Task: estimate the r2SCAN+rVV10 result for the etch step *HfF5 + *O + HF(g) + H2O(g) → *HfF5-F + *O-H + H2O(g) (HF splitting its H-F bond over HfF5 and O, with H2O as the proton's relay) on F-terminated m-HfO2(-111) (18.3 F nm⁻²) (1.31 nm² supercell) (remark: other bonds change too; the saddle covers only a later part of the step; the saddle may be that of another motion; the surface is metastable, as it has a lower form).
Answer: interatomic Hf-F distance in the activated complex (bond made by the reaction) 1.91 angstrom, O-H distance at the transition state (a bond that the reaction forms, shorter of two) 0.96 Å, O-H distance at the transition state (a bond that the reaction forms, longer of two) 1.04 Å, r(F-H) at the TS, bond broken 3.30 angstrom, r(O-H) at the TS, bond broken 1.53 angstrom and lower limit of the imaginary vibrational frequency at the transition state 58 1/cm